First-principles data

| crystal | case | method | remark | result |
|---|---|---|---|---|
| zinc-blende SiGe | defect pair of B at the Ge position and an O interstitial (B_Ge–O_i), alloy with long-range order, defect charge -1, defect symmetry Cs | r²SCAN | - | bond length B-O (at the defect, 64-site cell, one k-point) 1.404 Å; net spin moment 0 μB |
| homogeneous gas reaction Ti(CH3)Cl3 + SiH3 → Ti(CH3)Cl2 + SiH3Cl (abstraction route) | - | ωB97X-D3(BJ) | - | reaction entropy at 298 K and 1 bar 23.2 J/(mol K); zero-point contribution to the reaction enthalpy 5.4 kJ/mol |
| hydroxylated m-HfO2 (001) facet with 7.6 bridging OH groups per nm² | ordered monolayer of the silanetriol C10H7F17O3Si (O-H* + R-Si(OH)3 → O-Si(OH)2R* + H2O, R = 1H,1H,2H,2H-perfluorodecyl), coverage 3.79 molecules nm⁻², 1 per surface cell | r²SCAN+rVV10 on rev-vdW-DF2 geometries | this kind of calculation missed its lab check; such changes were mostly too negative; the silanes aren't cross-linked | change in work function on coating (the step in the vacuum level, with no band bending) 1.30 eV |
| amorphous In2O3 | O atom (of a hydroxyl; neighbours In at 2.14 Å (which has 5 O), In at 2.28 Å (5 O), In at 2.34 Å (6 O); H at 1.027 Å; 1.03 Å from the defect) at interstitial H (charge +1; as a hydroxyl; nearest metals In at 2.6 Å, In at 2.7 Å, In at 2.7 Å, In at 2.9 Å and In at 2.9 Å) | LAK ΔSCF on r²SCAN geometries | a learned potential made the glass; without the cell's charged background, about 0.2 eV higher per unit of positive charge | core-level O 1s binding-energy shift (relative to its element's mean in the defect-free film) 1.33 eV |
| a bilayer of SnSSe (Se-Sn-S from the bottom) on ZrSe2 in AbC BaC stacking | sites lettered from the bottom, anions in capitals, strained to a common lattice | HSE06 on r²SCAN+rVV10 geometries | not checked against measurements | valence band maximum relative to the vacuum above (at Γ) -6.467 eV; share of the valence band maximum on layer 1 from the bottom 99 %; share of the valence band maximum on layer 2 from the bottom 1 %; conduction band minimum relative to the vacuum above (at M) -5.454 eV; share of the conduction band minimum on layer 1 from the bottom 78 %; share of the conduction band minimum on layer 2 from the bottom 22 % |
| ligand redistribution ScH2Br(g) + BH3(g) → ScH3(g) + BH2Br(g) | - | collision-limit rate theory on ωB97M-V//ωB97X-D3(BJ) | not checked against measurements; no saddle was found, and the real rate may be far lower; the pair may be trapped as a complex | log10 of an upper bound on the rate constant in cm³ molecule⁻¹ s⁻¹ (100 °C, high-pressure limit) -29.0; log10 of an upper bound on the rate constant in cm³ molecule⁻¹ s⁻¹ (200 °C, high-pressure limit) -24.8; log10 of an upper bound on the rate constant in cm³ molecule⁻¹ s⁻¹ (300 °C, high-pressure limit) -22.1; log10 of an upper bound on the rate constant in cm³ molecule⁻¹ s⁻¹ (400 °C, high-pressure limit) -20.2 |
| the reaction Al(CH3)2* → Al(CH3)* + CH3* on Al/Co-terminated CoAl(110) precovered with 14.3 Al per nm² | 0.91 nm² cell | optB88-vdW//rev-vdW-DF2 | the same calculation in rev-vdW-DF2 missed its lab check on clean surfaces' barriers; no saddle, as the path falls straight to the products | energy of the proposed path's top above the separately adsorbed products 0.92 eV |
| the gas-phase protolysis Ti(CH3CH(CH3)O)4 + HCOOH → Ti(CH3CH(CH3)O)3(HCOO) + CH3CH(CH3)OH | - | PW6B95-D3(BJ)//ωB97X-D3(BJ) | the same calculation in ωB97M-V missed its lab check on transition metals' reaction enthalpies | reaction enthalpy at 298 K -5.3 kJ/mol |
| a-InGaO (In:Ga = 2:1) | O atom (neighbours Ga at 1.99 Å (which has 4 O), In at 2.16 Å (5 O), In at 2.20 Å (5 O), In at 2.28 Å (4 O); 3.99 Å from the defect) at an O vacancy (charge 0; the missing O was bonded to 3 In; nearest metals In at 1.7 Å, In at 2.0 Å, In at 2.2 Å, In at 3.2 Å and In at 3.3 Å) | r²SCAN | such values missed their lab check; a learned potential made the glass | quadrupole coupling C_Q of ¹⁷O -3.64 MHz; field-gradient asymmetry η 0.58 |
| aqueous hydrolysis of the silicon–nitrogen bond by H2O in silicon nitride modeled as the SiF3-N(SiH3)2 cluster | in neat water with 6 additional explicit waters, associative route | ωB97M-V/SMD//B3LYP-D4 | this method missed its lab check; the vibrations don't confirm a saddle | electronic energy of the first transition state relative to the separated reactants (Si-O forms) -22.8 kJ/mol |
| substitutional Sc at the Mo site 2.4 Å below the Si-terminated (10-11) surface of hexagonal MoSi2 | - | r²SCAN+rVV10 on rescaled rev-vdW-DF2 geometries | the same calculation in rev-vdW-DF2 missed its lab check on pure metals | substitution energy (Sc taken from solid Sc, Mo returned to solid Mo) 0.59 eV; segregation energy (from the like site 4.6 Å deep, negative if this site is favored) -0.08 eV |
| metathesis reaction ReCl5(g) + SiH3N(CH3)2(g) → Re(N(CH3)2)Cl4(g) + SiH3Cl(g) | - | PW6B95-D3(BJ)//ωB97X-D3(BJ) | not checked against measurements; strong spin-orbit coupling is left out | activation enthalpy at 298 K (from separated reactants, triplet path) -13.6 kJ/mol |
| gaseous InI | name: indium monoiodide | G0W0@ωB97X-D3(BJ)//ωB97X-D3(BJ) | not checked against measurements | binding energy of occupied level 2 (counted from the highest, with levels of like energy grouped) 9.4 eV; binding energy of occupied level 3 (counted from the highest, with levels of like energy grouped) 12.6 eV; binding energy of occupied level 4 (counted from the highest, with levels of like energy grouped) 20.1 eV; binding energy of occupied level 5 (counted from the highest, with levels of like energy grouped) 25.0 eV |
| SiHCl3* on Si-terminated C54-TiSi2(111) with 4.4 preadsorbed CH3CH(CH3)O* per nm² | 1.36 nm² of surface per periodic cell | rev-vdW-DF2 | this method missed its lab check on clean surfaces; the surface itself rearranges; the layer rearranges into a lower form than its reference; a pose with a barely broken bond is lower; an adsorbed state may be short-lived; the search may have missed a lower arrangement of the layer | change in adsorption energy from the clean surface (positive if weaker) 0.08 eV |
| intermediate in the aqueous cleavage of the Si-O bond of Si(OH)2-O in the ring Si(OH)2O(SiH2O) (a cluster model of strained SiO2) by OH⁻ with N(CH3)4⁺ | 3 further explicit waters, etchant at 1 mol/L, its parts already together, associative path; at this point: adduct | ωB97M-V/SMD//B3LYP-D4 | - | Si-O Wiberg bond order (bond to the leaving group) 0.44; intrinsic atomic orbital charge on the central Si 1.85 e; intrinsic atomic orbital charge on the leaving O -1.09 e |
| In-deficient site (V_In) with 2 H added, close to the a-HfO2/a-In2O3 interface | 0.8 Å into the a-In2O3 from interface 1 | TASK | one site in one model; the glass itself may hold the carrier; involves a charge at which the stack's own anions bond to each other; the same calculation in HSE06 missed its lab check | transition level above valence band of amorphous In2O3 (+1/-1) 0.24 eV |